DFT results

When P replacing Al in MgAl2O4 (magnesium aluminate) (I41/amd) (1 in 8) is calculated with HSE06, the lattice parameter along the a axis is 5.783 Å, the c is 8.166 Å, the mean dopant–neighbour distance over the 6 closest atoms is 2.077 Å and the volume change per atom is 3.575 %.